First-principles data

## copper (Cu) in #225, step running along the [1-10] direction on the (110) facet, not reconstructed, height of one monolayer
LDA on rescaled PBEsol geometries results
remark: the same calculation in r2SCAN+rVV10 missed its lab check; not converged with the slab's thickness or the k-mesh
step formation energy per length (extrapolated to an isolated step from terraces 5.4 to 16.1 Å wide): 1.8 meV/Å

## nickel monoaluminide (NiAl) in #221, step running along the [001] direction on the (110) facet, not reconstructed, height of one monolayer
GGA-PBEsol results
remark: the same calculation in r2SCAN+rVV10 missed its lab check
step formation energy per length (extrapolated to an isolated step from terraces 6.1 to 14.2 Å wide): 97.7 meV/Å

## ruthenium monoaluminide (RuAl) in #221, step along [011] on the Al-terminated (100) surface, not reconstructed, height of one monolayer
r²SCAN+rVV10 on rescaled PBEsol geometries results
remark: this method missed its lab check
step formation energy per length (extrapolated to an isolated step from terraces 4.2 to 12.6 Å wide): 345.0 meV/Å

## Ru in P63/mmc, close-packed steps (A and B in turn) on the (0001) surface, unreconstructed, one layer high
RPBE on rescaled PBEsol geometries results
remark: the same calculation in r2SCAN+rVV10 missed its lab check; not converged with the slab's thickness or the k-mesh
step formation energy per length (extrapolated to an isolated step from terraces 4.7 to 14.0 Å wide): 185.3 meV/Å

## molybdenum (Mo) in #229, step running along the [-111] direction on the (211) facet, not reconstructed, height of one monolayer
LDA on rescaled PBEsol geometries results
remark: the same calculation in r2SCAN+rVV10 missed its lab check; depends on the convention for the terraces' area, here their perpendicular projection
step formation energy per length (extrapolated to an isolated step from terraces 6.6 to 15.5 Å wide): 71.2 meV/Å

## Ta in Im-3m, step along [001] on the (110) surface, unreconstructed, one layer high
LDA on rescaled PBEsol geometries results
remark: the same calculation in r2SCAN+rVV10 missed its lab check
step formation energy per length (extrapolated to an isolated step from terraces 4.6 to 13.9 Å wide): 153.6 meV/Å

## aluminium (Al) in #225, B-steps, running along a close-packed direction with triangular microfacets, on the (111) surface, not reconstructed, height of one monolayer
RPBE on rescaled PBEsol geometries results
remark: the same calculation in r2SCAN+rVV10 missed its lab check
step formation energy per length (extrapolated to an isolated step from terraces 5.7 to 15.6 Å wide): 77.0 meV/Å

## Rh in Fm-3m, B step (close-packed, with a triangular microfacet) on the (111) surface, unreconstructed, one layer high
LDA on rescaled PBEsol geometries results
remark: the same calculation in r2SCAN+rVV10 missed its lab check
step formation energy per length (extrapolated to an isolated step from terraces 5.4 to 14.6 Å wide): 206.6 meV/Å

## TiN in Fm-3m, step along [010] on the (100) surface, unreconstructed, one layer high
LDA on rescaled PBEsol geometries results
remark: the same calculation in r2SCAN+rVV10 missed its lab check
step formation energy per length (extrapolated to an isolated step from terraces 4.2 to 12.6 Å wide): 252.4 meV/Å